perovskite InBiO₃ (space group No. 33), gap: HSE06, wavelength: 589, thickness: 500
functional: an independent-particle absorption spectrum with spin-orbit coupling (r²SCAN, with HSE06's shift)
calculated SOC-included offset of the absorption edge above Eg: 0.09 eV
n(589 nm) with SOC: 2.42
birefringence at 589 nm with SOC: 0.096